We ran HSE06 on a (100) surface slab of CaAu₂Si₂ (about 11 Å thick) and found that its work function is 4.35 eV.

We ran MACE-MPA-0 (machine-learned potential) on the neutral Si self-interstitial in monoclinic Ti₈PdSi₂Sb₄ (C2, no. 5) (30-atom cell, from the pure elements) and found that its energy of formation is 1.57 eV.